r2SCAN ΔSCF run on α-Al2O3 (R-3c), cobalt interstitial, charge -1, atom: Co with 3 O at 1.83 to 2.24 Å and 4 Al at 2.07 to 2.32 Å, part of the defect (remark: such values missed their lab check, which had only other elements) finished: ΔE_B(Co 2p) relative to Co_Al (q = 0) = -7.84 eV, initial-state term of ΔE_B(Co 2p) (reference: Co on the Al site, defect charge 0) = -7.30 eV, final-state contribution to the Co 2p core-level shift relative to Co on the Al site in charge state 0 = -0.54 eV